CrUSe4 (P2/m) was studied in r2SCAN+rVV10, where its exfoliation energy (E_exf) equals 18.5 meV Å⁻², its E_exfoliation equals 77 meV per atom and its ionisation energy of the monolayer equals 6.26 eV.

The (110) surface of Zn2Si2As3P (C2) (ending in half a plane of Zn over As) was studied in DFT (r2SCAN), where its work function equals 4.90 eV.

Within DFT (r2SCAN), the (40-1) face of monoclinic ZrCu2Te2Se (C2/m, no. 12) (terminated by Te over Cu and Te) is found to have a Te surface-atom displacement along the outward normal, referenced to the slab center of 0.05 Å.

A random alloy of CdSn0.9Si0.1As2 (I-42d) was studied in r2SCAN+rVV10, where its formation energy from the elements equals -0.18 eV per atom.